{"formula": "Y3Pd5", "sg": "Cmcm", "case": "(111) surface, ending in Y over Y and 2 Pd", "xc": "r²SCAN", "tensile surface stress averaged over directions [N/m]": 2.6}